Calculated properties

HSE06 hybrid DFT predicts that rhombohedral Y2Co3Ge (yttrium cobalt germanide) (R-3m) has a bulk modulus of 131 GPa.
HSEsol gives tetragonal TaMoVCrC2 (P4mm) a bulk modulus of 310 GPa.